First-principles data

formula  symmetry  case  expt.  functional  remark  result
TaW  Cmm2  (010) surface, 4.6 Å film  -  PBEsol  -  γ_surf 3.1 J/m²
In5SbPAs3  P1  -  -  PET-MAD-S 1.6 (machine-learned potential)  -  ΔH_mix relative to In5P2As3 (C2) and In5Sb2As3 (C2) 5.788 meV atom⁻¹
La3FeO6  R3  -  -  RPBE  -  calculated maximum gap around the Fermi energy 1.146 eV; calculated E_gap (HOMO-LUMO) 1.146 eV
PdNiSi2  P21/m  (001) surface, 17.5 Å film  -  MACE-MPA-0 (machine-learned potential)  -  γ_surf 1.6 J/m²
(100)-oriented NaInSeTe surface  C2/m  8.0 Å film  -  HSE06@PBE  -  calculated lowest direct band-gap energy E_dir 2.637 eV
(11-20)-oriented PbCdS2 surface  R-3m  4.0 Å film  -  PBE+D3  -  calculated lowest direct band-gap energy E_dir 2.236 eV
CdZnSSe  R3m  -  -  PET-MAD-S 1.6 (machine-learned potential)  -  volume 24 Å³/atom
In2Sc5N7  C2/m  -  -  PBEsol  -  volume 12 Å³/atom
(10-10)-oriented MnNbC2 surface  P6_3/mmc  4.9 Å film  -  PBE  doubtful  density of states within about 0.2 eV of the Fermi energy 0.677 states/eV per atom
ordered MoSe1.75S0.25  R3m  2D slab, 2 layers  -  LAK  doubtful  EA 3.9 eV
bcc Rb  -  -  a = 5.71 Å (bcc, 298 K)  r2SCAN  -  lattice constant a 5.746 Å
(11-20)-oriented LiGaS2 surface  P3m1  3.8 Å film  -  PBE0@PBE  -  EA 2.7 eV